Ga2Ag2SSe3 (space group C2); DD-r²SCANH; calculated smallest direct gap: 1.803 eV